DFT results

Task: estimate the PET-OMat-S (machine-learned potential) result for ZrW₂MoSi₄ (C2/m).
Answer: ΔE_f 0.0 eV per atom

Task: estimate the PET-OMAD-S (machine-learned potential) result for Na₄Ga₃Ge (Pmm2).
Answer: ΔE_f 0.0 eV per atom